First-principles data

According to PET-OMat-S (machine-learned potential), VCo3Al2 [P4/mmm] (-2.4% uniaxial strain along [001]) has a lowest optical phonon at the zone centre (negative if imaginary) of 151.9 cm⁻¹. At the PET-MAD-S 1.6 (machine-learned potential) level, Hf2InB2 [Cmmm] (remark: doubtful: it relaxed to a cell whose proportions differ from the given one's by over 8%) shows a bulk modulus of 116 GPa. According to hybrid DFT (HSE06), ZrSiNbN3 [P3m1] has an elastic constant C33 of 552.4 GPa, an elastic constant C44 of 187.0 GPa, a Poisson's ratio (Hill average) of 0.270, a longitudinal speed of sound in a polycrystal of 8.389 km/s, a transverse speed of sound in a polycrystal of 4.707 km/s and an elastic Debye temperature of 725.9 K. According to r2SCAN+D3(BJ), ZrSn2Se4Te2 [P3m1] (-0.75% biaxial strain in the (0001) plane) (remark: without LO-TO splitting) has a highest zone-center phonon of 251 cm-1. According to hybrid DFT (HSE06), PdNi2InSb [P3m1] (at 5 GPa) has a calculated band gap of 0.0 eV. At the mBEEF level, Ba2ZrTaO6 [Fm-3m] shows a density of states within about 0.2 eV of the Fermi level of 0.202 states/eV per atom. According to MS2, Zr4C3N [Pm-3m] has a formation energy of -1.2 eV/atom. At the DFT (r2SCAN) level, ordered Si0.5Ge0.5S2 [P21] (remark: doubtful: it includes the strain energy of another functional's geometry) shows a formation energy of -0.6 eV/atom.